DFT results

B2 CsI | DFT (LDA) | static dielectric constant 7.0; vs experiment: static permittivity = 6.62 (CsCl structure, 350 K)